DFT results

formula  space group  system  method  theoretical smallest direct gap [eV]
kesterite-type Cu2ZnGeTe4  -  +1.6% (001) biaxial strain, out-of-plane dimension fixed  HSE06  0.571
ScTaO4  P2_1  (100) in-plane biaxial strain of +4.5%  LDA  3.081